Relaxed structures from a DFT study of O3 adsorbed on GaN(0001), with three Cl for every four top Ga atoms

They can include metastable forms and reference structures, such as a clean host or a free molecule. Learned potentials proposed many of the starting structures, and made any amorphous part.

A slab (Cl9Ga48H9N48O3), relaxed in r2SCAN+rVV10 with the first 57 atoms held:
117
Lattice="11.0056 0 0 -5.5028 9.5311 0 0 0 29" pbc="T T F"
H 1.829 0.009 5
H -0.906 1.589 5
H 1.829 3.167 5
H 7.332 3.187 5
H 4.597 4.766 5
H 7.332 6.345 5
H 1.829 6.364 5
H -0.906 7.943 5
H 1.829 9.522 5
N 7.339 0.003 6.02
N 4.586 1.589 5.954
N 10.085 1.589 6.02
N 1.836 3.18 6.02
N 7.339 3.174 6.02
N -0.917 4.766 5.954
N 4.582 4.766 6.02
N -3.667 6.357 6.02
N 1.836 6.351 6.02
N -0.921 7.943 6.02
N 4.586 7.943 5.954
N -3.667 9.528 6.02
Ga 3.708 0.068 6.603
Ga 0.917 1.589 6.639
Ga 6.341 1.589 6.603
Ga 3.708 3.109 6.603
Ga -1.795 3.245 6.603
Ga 0.838 4.766 6.603
Ga 6.42 4.766 6.639
Ga -1.795 6.286 6.603
Ga 3.708 6.422 6.603
Ga 0.917 7.943 6.639
Ga 6.341 7.943 6.603
Ga 3.708 9.463 6.603
N 3.668 0 8.56
N 9.171 0 8.56
N 0.917 1.589 8.56
N 6.42 1.589 8.56
N -1.834 3.177 8.56
N 3.668 3.177 8.56
N 0.917 4.766 8.56
N 6.42 4.766 8.56
N -1.834 6.354 8.56
N 3.668 6.354 8.56
N -4.586 7.943 8.56
N 0.917 7.943 8.56
Ga 1.834 0 9.198
Ga 7.337 0 9.198
Ga -0.917 1.589 9.198
Ga 4.586 1.589 9.198
Ga 1.834 3.177 9.198
Ga 7.337 3.177 9.198
Ga -0.917 4.766 9.198
Ga 4.586 4.766 9.198
Ga -3.668 6.354 9.198
Ga 1.834 6.354 9.198
Ga -0.917 7.943 9.198
Ga 4.586 7.943 9.198
N 7.333 0.01 11.113
N -0.906 1.587 11.142
N 4.577 1.579 11.14
N 7.357 3.204 11.129
N 4.591 4.737 11.145
N 1.836 6.352 11.129
N -0.917 7.926 11.13
N 1.836 3.182 11.161
N -0.909 4.766 11.15
N 7.319 6.372 11.154
N 4.579 7.94 11.151
N -3.676 9.53 11.156
Ga 6.428 1.614 11.727
Ga 0.925 7.948 11.744
Ga 9.158 0.007 11.77
Ga 0.923 1.593 11.821
Ga -1.817 3.174 11.8
Ga 3.667 3.155 11.824
Ga 0.923 4.779 11.812
Ga 6.421 4.773 11.805
Ga -1.848 6.345 11.785
Ga 3.671 6.329 11.768
Ga 6.399 7.957 11.835
Ga -1.834 9.508 11.78
N 6.445 1.648 13.635
N 9.113 0.02 13.708
N -1.796 3.178 13.75
N 6.424 4.778 13.745
N -1.87 6.345 13.729
N 3.667 6.295 13.691
N 0.935 7.972 13.66
N -1.822 9.468 13.721
N 0.927 1.599 13.763
N 3.679 3.108 13.809
N 0.935 4.811 13.778
N 6.351 7.976 13.831
Ga 7.271 0.042 14.317
Ga 4.641 1.502 14.334
Ga 1.846 0.019 14.449
Ga 10.093 1.566 14.414
Ga 1.829 3.185 14.445
Ga 7.362 3.198 14.363
Ga 4.594 4.735 14.412
Ga -0.906 4.803 14.386
Ga 1.845 6.431 14.401
Ga 7.306 6.368 14.427
Ga -0.879 7.894 14.353
Ga 4.47 7.941 14.351
Cl 5.699 0.461 16.17
O -1.138 4.02 16.198
Cl -0.08 6.843 16.225
Cl 3.046 7.685 16.195
Cl 2.41 0.24 16.526
Cl 10.138 0.974 16.498
Cl 7.362 3.029 16.535
Cl 1.602 3.51 16.583
Cl 4.561 4.713 16.563
Cl -3.572 6.47 16.58
O -1.317 4.685 17.368
O -1.536 3.923 18.303

A slab (Cl9Ga48H9N48O3), relaxed in r2SCAN+rVV10 with the first 57 atoms held:
117
Lattice="11.0056 0 0 -5.5028 9.5311 0 0 0 29" pbc="T T F"
H 1.829 0.009 5
H -0.906 1.589 5
H 1.829 3.167 5
H 7.332 3.187 5
H 4.597 4.766 5
H 7.332 6.345 5
H 1.829 6.364 5
H -0.906 7.943 5
H 1.829 9.522 5
N 7.339 0.003 6.02
N 4.586 1.589 5.954
N 10.085 1.589 6.02
N 1.836 3.18 6.02
N 7.339 3.174 6.02
N -0.917 4.766 5.954
N 4.582 4.766 6.02
N -3.667 6.357 6.02
N 1.836 6.351 6.02
N -0.921 7.943 6.02
N 4.586 7.943 5.954
N -3.667 9.528 6.02
Ga 3.708 0.068 6.603
Ga 0.917 1.589 6.639
Ga 6.341 1.589 6.603
Ga 3.708 3.109 6.603
Ga -1.795 3.245 6.603
Ga 0.838 4.766 6.603
Ga 6.42 4.766 6.639
Ga -1.795 6.286 6.603
Ga 3.708 6.422 6.603
Ga 0.917 7.943 6.639
Ga 6.341 7.943 6.603
Ga 3.708 9.463 6.603
N 3.668 0 8.56
N 9.171 0 8.56
N 0.917 1.589 8.56
N 6.42 1.589 8.56
N -1.834 3.177 8.56
N 3.668 3.177 8.56
N 0.917 4.766 8.56
N 6.42 4.766 8.56
N -1.834 6.354 8.56
N 3.668 6.354 8.56
N -4.586 7.943 8.56
N 0.917 7.943 8.56
Ga 1.834 0 9.198
Ga 7.337 0 9.198
Ga -0.917 1.589 9.198
Ga 4.586 1.589 9.198
Ga 1.834 3.177 9.198
Ga 7.337 3.177 9.198
Ga -0.917 4.766 9.198
Ga 4.586 4.766 9.198
Ga -3.668 6.354 9.198
Ga 1.834 6.354 9.198
Ga -0.917 7.943 9.198
Ga 4.586 7.943 9.198
N 1.843 0.002 11.145
N 7.311 0.018 11.129
N 4.576 1.579 11.144
N 10.085 1.58 11.145
N 1.828 3.185 11.144
N 7.363 3.199 11.148
N 4.592 4.732 11.147
N -0.904 4.762 11.144
N 1.862 6.368 11.129
N 7.305 6.366 11.147
N -0.919 7.912 11.129
N 4.582 7.956 11.144
Ga 9.137 0.001 11.78
Ga 0.917 1.589 11.779
Ga 6.41 1.626 11.775
Ga -1.804 3.179 11.819
Ga 3.654 3.151 11.817
Ga 0.935 4.795 11.78
Ga 6.42 4.766 11.817
Ga -1.863 6.328 11.773
Ga 3.706 6.343 11.773
Ga 0.918 7.943 11.754
Ga 6.404 7.969 11.819
Ga -1.817 9.501 11.78
N 9.065 0.013 13.726
N 0.918 1.589 13.706
N 6.392 1.676 13.705
N 0.982 4.853 13.726
N -1.897 6.289 13.702
N 3.758 6.333 13.702
N 0.918 7.942 13.682
N -1.791 9.431 13.725
N 3.629 3.106 13.787
N -1.752 3.18 13.79
N 6.421 4.766 13.767
N 6.377 8.013 13.789
Ga 7.225 0.041 14.336
Ga 1.928 6.432 14.336
Ga -0.895 7.824 14.335
Ga 1.87 0.043 14.393
Ga 4.566 1.501 14.444
Ga 10.109 1.537 14.393
Ga 1.78 3.186 14.393
Ga 7.383 3.206 14.405
Ga 4.588 4.711 14.406
Ga -0.832 4.798 14.443
Ga 7.289 6.381 14.407
Ga 4.517 8 14.444
Cl 6.004 0.335 16.259
Cl 10.458 0.312 16.295
Cl 2.768 0.959 16.291
Cl 0.55 3.497 16.296
Cl -0.547 6.601 16.255
Cl 2.813 7.337 16.258
Cl 7.832 3.237 16.533
Cl 4.398 4.299 16.53
Cl 7.037 6.749 16.533
O 4.751 1.764 18.79
O 5.9 2.192 19.085
O 6.817 1.348 19.242

A slab (Cl9Ga48H9N48O3), relaxed in r2SCAN+rVV10 with the first 57 atoms held:
117
Lattice="11.0056 0 0 -5.5028 9.5311 0 0 0 29" pbc="T T F"
H 1.829 0.009 5
H -0.906 1.589 5
H 1.829 3.167 5
H 7.332 3.187 5
H 4.597 4.766 5
H 7.332 6.345 5
H 1.829 6.364 5
H -0.906 7.943 5
H 1.829 9.522 5
N 7.339 0.003 6.02
N 4.586 1.589 5.954
N 10.085 1.589 6.02
N 1.836 3.18 6.02
N 7.339 3.174 6.02
N -0.917 4.766 5.954
N 4.582 4.766 6.02
N -3.667 6.357 6.02
N 1.836 6.351 6.02
N -0.921 7.943 6.02
N 4.586 7.943 5.954
N -3.667 9.528 6.02
Ga 3.708 0.068 6.603
Ga 0.917 1.589 6.639
Ga 6.341 1.589 6.603
Ga 3.708 3.109 6.603
Ga -1.795 3.245 6.603
Ga 0.838 4.766 6.603
Ga 6.42 4.766 6.639
Ga -1.795 6.286 6.603
Ga 3.708 6.422 6.603
Ga 0.917 7.943 6.639
Ga 6.341 7.943 6.603
Ga 3.708 9.463 6.603
N 3.668 0 8.56
N 9.171 0 8.56
N 0.917 1.589 8.56
N 6.42 1.589 8.56
N -1.834 3.177 8.56
N 3.668 3.177 8.56
N 0.917 4.766 8.56
N 6.42 4.766 8.56
N -1.834 6.354 8.56
N 3.668 6.354 8.56
N -4.586 7.943 8.56
N 0.917 7.943 8.56
Ga 1.834 0 9.198
Ga 7.337 0 9.198
Ga -0.917 1.589 9.198
Ga 4.586 1.589 9.198
Ga 1.834 3.177 9.198
Ga 7.337 3.177 9.198
Ga -0.917 4.766 9.198
Ga 4.586 4.766 9.198
Ga -3.668 6.354 9.198
Ga 1.834 6.354 9.198
Ga -0.917 7.943 9.198
Ga 4.586 7.943 9.198
N 1.844 0.002 11.143
N 7.31 0.016 11.128
N 4.575 1.579 11.144
N 10.085 1.58 11.144
N 1.829 3.185 11.145
N 7.363 3.199 11.147
N 4.59 4.734 11.149
N -0.902 4.761 11.145
N 1.863 6.368 11.131
N 7.306 6.364 11.146
N -0.919 7.912 11.129
N 4.582 7.957 11.144
Ga 9.136 0 11.779
Ga 0.918 1.588 11.776
Ga 6.411 1.625 11.772
Ga -1.804 3.178 11.817
Ga 3.654 3.151 11.819
Ga 0.936 4.796 11.784
Ga 6.419 4.765 11.816
Ga -1.862 6.327 11.772
Ga 3.706 6.346 11.781
Ga 0.917 7.941 11.755
Ga -4.6 7.968 11.814
Ga -1.818 9.501 11.78
N 9.06 0.015 13.724
N 0.918 1.588 13.703
N 6.393 1.674 13.7
N 0.984 4.853 13.732
N -1.897 6.286 13.7
N 3.76 6.341 13.714
N 0.915 7.941 13.682
N -1.792 9.431 13.726
N 3.629 3.106 13.79
N -1.754 3.178 13.789
N 6.418 4.764 13.767
N -4.622 8.011 13.779
Ga 7.221 0.039 14.334
Ga 1.927 6.434 14.345
Ga -0.898 7.822 14.336
Ga 1.868 0.041 14.39
Ga 4.57 1.5 14.443
Ga 10.111 1.535 14.387
Ga 1.778 3.184 14.393
Ga 7.382 3.203 14.399
Ga 4.586 4.713 14.411
Ga -0.834 4.795 14.445
Ga 7.289 6.379 14.401
Ga 4.529 8.011 14.449
Cl 10.49 0.23 16.26
Cl 5.977 0.353 16.251
Cl 2.753 0.965 16.293
Cl 0.503 3.467 16.285
Cl -0.568 6.598 16.26
Cl 2.761 7.329 16.274
Cl 7.82 3.238 16.531
Cl 4.381 4.303 16.535
Cl 7.024 6.737 16.529
O 8.036 0.631 18.684
O 9.534 2.162 18.949
O 8.485 1.598 19.355

A slab (Cl9Ga48H9N48O3), relaxed in r2SCAN+rVV10 with the first 57 atoms held:
117
Lattice="11.0056 0 0 -5.5028 9.5311 0 0 0 29" pbc="T T F"
H 1.829 0.009 5
H -0.906 1.589 5
H 1.829 3.167 5
H 7.332 3.187 5
H 4.597 4.766 5
H 7.332 6.345 5
H 1.829 6.364 5
H -0.906 7.943 5
H 1.829 9.522 5
N 7.339 0.003 6.02
N 4.586 1.589 5.954
N 10.085 1.589 6.02
N 1.836 3.18 6.02
N 7.339 3.174 6.02
N -0.917 4.766 5.954
N 4.582 4.766 6.02
N -3.667 6.357 6.02
N 1.836 6.351 6.02
N -0.921 7.943 6.02
N 4.586 7.943 5.954
N -3.667 9.528 6.02
Ga 3.708 0.068 6.603
Ga 0.917 1.589 6.639
Ga 6.341 1.589 6.603
Ga 3.708 3.109 6.603
Ga -1.795 3.245 6.603
Ga 0.838 4.766 6.603
Ga 6.42 4.766 6.639
Ga -1.795 6.286 6.603
Ga 3.708 6.422 6.603
Ga 0.917 7.943 6.639
Ga 6.341 7.943 6.603
Ga 3.708 9.463 6.603
N 3.668 0 8.56
N 9.171 0 8.56
N 0.917 1.589 8.56
N 6.42 1.589 8.56
N -1.834 3.177 8.56
N 3.668 3.177 8.56
N 0.917 4.766 8.56
N 6.42 4.766 8.56
N -1.834 6.354 8.56
N 3.668 6.354 8.56
N -4.586 7.943 8.56
N 0.917 7.943 8.56
Ga 1.834 0 9.198
Ga 7.337 0 9.198
Ga -0.917 1.589 9.198
Ga 4.586 1.589 9.198
Ga 1.834 3.177 9.198
Ga 7.337 3.177 9.198
Ga -0.917 4.766 9.198
Ga 4.586 4.766 9.198
Ga -3.668 6.354 9.198
Ga 1.834 6.354 9.198
Ga -0.917 7.943 9.198
Ga 4.586 7.943 9.198
N 7.357 0.023 11.129
N -0.904 1.593 11.14
N 1.849 3.18 11.139
N 7.319 3.186 11.135
N -0.919 4.755 11.134
N 4.584 4.766 11.15
N -3.664 6.36 11.141
N 1.825 6.358 11.133
N -0.913 7.941 11.136
N 4.572 1.57 11.153
N 4.578 7.933 11.154
N -3.674 9.525 11.151
Ga 0.93 7.971 11.743
Ga 9.189 0.006 11.79
Ga 0.935 1.598 11.794
Ga 6.407 1.592 11.786
Ga 3.68 3.169 11.812
Ga 9.153 3.173 11.765
Ga 0.915 4.761 11.774
Ga 6.419 4.782 11.797
Ga -1.825 6.345 11.777
Ga 3.649 6.346 11.799
Ga 6.411 7.937 11.811
Ga -1.845 9.508 11.818
N 0.949 1.614 13.726
N 6.4 1.596 13.721
N 9.127 3.167 13.705
N 0.907 4.762 13.713
N 6.417 4.8 13.733
N -1.802 6.322 13.717
N 0.955 8.018 13.657
N 9.212 0.025 13.751
N 3.696 3.16 13.766
N 3.603 6.34 13.763
N 6.39 7.922 13.761
N -1.85 9.457 13.787
Ga -0.884 1.635 14.325
Ga -0.921 4.716 14.341
Ga 1.743 6.385 14.339
Ga 7.363 0.051 14.36
Ga 4.579 1.545 14.428
Ga 1.857 3.193 14.416
Ga 7.294 3.191 14.369
Ga 4.584 4.77 14.395
Ga -3.642 6.361 14.414
Ga -0.856 7.881 14.356
Ga 4.559 7.93 14.391
Ga -3.699 9.52 14.438
O -0.755 2.007 16.212
O -0.908 4.32 16.244
Cl 0.322 6.856 16.205
Cl 1.33 0.127 16.53
Cl 7.575 0.196 16.541
Cl 4.507 1.161 16.55
Cl 7.121 3.227 16.531
Cl 1.917 3.57 16.536
Cl -3.15 6.575 16.507
Cl 4.027 7.714 16.548
Cl 4.8 5.027 16.566
O -1.211 3.134 16.805
